{"formula": "CoSeO4·5H2O", "sg": "P-1", "xc": "r²SCAN+rVV10", "remark": "the magnetic order is undecided", "net magnetization [μB per atom]": 0.14}
{"formula": "CaMg", "sg": "Pm3̄m", "xc": "r²SCAN+rVV10", "net magnetization [μB per atom]": 0.00}
{"formula": "Cs2K4Co2O5", "sg": "P42/mnm", "xc": "r²SCAN+rVV10", "net magnetization [μB per atom]": 0.00}
{"formula": "Na2Zn2Si2O7", "sg": "Ama2", "xc": "r2SCAN", "net magnetization [μB per atom]": 0.00}
{"formula": "nickelskutterudite (NiAs3)", "sg": "Im-3", "xc": "r2SCAN", "net magnetization [μB per atom]": 0.00}
{"formula": "NiO₅Ti₂", "sg": "Cmcm", "xc": "r2SCAN", "net magnetization [μB per atom]": 0.00}
{"formula": "NbRhSb", "sg": "F4̄3m", "xc": "r2SCAN", "net magnetization [μB per atom]": 0.33}
{"formula": "OTi₂Zr", "sg": "Cmmm", "xc": "r2SCAN", "net magnetization [μB per atom]": 0.00}
{"formula": "Fe₅O₈Si", "sg": "R3m", "xc": "r²SCAN+U", "net magnetization [μB per atom]": 0.86}
{"formula": "C-type O₃Pm₂", "xc": "r2SCAN", "remark": "4f moments left out", "net magnetization [μB per atom]": 0.00}
{"formula": "NaLaO2", "sg": "I41/amd", "xc": "HSE06", "net magnetization [μB per atom]": 0.00}
{"formula": "BeOsW", "sg": "Ima2", "xc": "r2SCAN", "net magnetization [μB per atom]": 0.00}